formula & space group & system & functional & remark & result \\
\hline
otherwise H-covered Si(001)-2×1 & - & reaction B(C2H5)2* → BH(C2H5)* + C2H4(g) (β-hydride elimination; the group's β H atom goes to the B atom that bore the alkyl) at the two atoms of one dimer (Si-B(C2H5)2 and Si-H), 2.36 nm² cell & r2SCAN+rVV10 & - & product bond length r(H–B) for the newly formed bond 1.20 angstrom \\
reaction Ni(iPr-dad)2* → Ni(CH3CH(CH3)NCHCHNC(CH3)CH3)(iPr-dad)* + H* on Ni/Si-terminated NiSi(111) precovered with 1.3 N(CH3)2 per nm² & - & 1.54 nm² cell, iPr-dad: 1,4-diisopropyl-1,4-diazabutadiene & harmonic transition-state theory on optB88-vdW//rev-vdW-DF2 & the same calculation in rev-vdW-DF2 missed its lab check on clean surfaces' barriers; may be too fast, as any rise to the separated fragments isn't counted & log10 k$_{fwd}$ (s⁻¹) at 200 °C 4.9; log10 k$_{fwd}$ (s⁻¹) at 300 °C 6.4; log10 k$_{fwd}$ (s⁻¹) at 400 °C 7.4 \\
aluminum nitride AlN & P6$_3$mc & V substituting for Al at a mixed (a+c) threading dislocation, slip vector 1/3⟨11-23⟩, slip plane (1$\bar{1}$00), line sense [0001], minimum-energy core found, single defect in a cell 10.0 Å long along the line & r²SCAN & this method missed its lab check in Si; may not be converged with the cell's size & binding energy to the dislocation (positive = attractive) at a Fermi level 0.9 eV above the VBM 1.93 eV; binding energy to the dislocation (positive = attractive) at a Fermi level 3.58 eV above the VBM 1.71 eV \\
atomic O on the Si-terminated hexagonal MoSi2(10-11) surface & - & oxygen overlayer of 5.6 atoms/nm² (4 per cell), most loosely bound atom at its most stable binding site, others left adsorbed & rev-vdW-DF2 & - & O height above the topmost atoms of the clean surface 0.54 angstrom; r(O–nearest Si) 1.72 angstrom; distance from O to its nearest O neighbor in the adlayer 2.57 angstrom; QTAIM charge of O -1.51 e \\